Simulation summary

Compound & Space group & Method & Average volume per atom [Å^3/atom] \\
\hline
rubidium sodium niobium oxide RbNa$_{2}$NbO$_{4}$ & P2$_{1}$/m & r2SCAN & 17.0 \\
magnesium nickel niobium oxide Mg$_{2}$NiNb$_{2}$O$_{8}$ & C2/c & r2SCAN & 10.9 \\
η-Nb$_{3}$Ni$_{2}$Si & - & r2SCAN & 14.4 \\
Zr3Ag4Zn2 & I4/mmm & r2SCAN & 18.2 \\
calcium thorium arsenide CaTh$_{4}$As$_{5}$ & Immm & r2SCAN & 27.2 \\
scandium iron germanide ScFeGe$_{2}$ & Pbam & r2SCAN & 15.7 \\
strontium vanadium oxide Sr$_{4}$V$_{3}$O$_{10}$ & I4/mmm & r2SCAN & 12.1 \\
yttrium rhodium gallium germanide YRhGa$_{3}$Ge & I4/mmm & r2SCAN & 17.6 \\
ScNbGaC & P63mc & r2SCAN & 15.4 \\
ilmenite-type zinc metatitanate & R-3 & r²SCANh & 10.2 \\
vanadium nitride V$_{8}$N & P4$_{2}$/mnm & r2SCAN & 12.4 \\
Sc$_{4}$PtGa$_{3}$ intermetallic & Pmm2 & r2SCAN & 19.3 \\
indium gallium aluminum oxide InGa$_{2}$AlO$_{6}$ & Pna2$_{1}$ & r2SCAN & 10.8 \\
magnesium mercury telluride MgHgTe$_{2}$ & R3m & HSE06 & 34.5 \\
AlTe & R-3m & HSE06+D3 & 29.5 \\
Sc$_{4}$PtAl intermetallic & F-43m & r2SCAN & 21.3 \\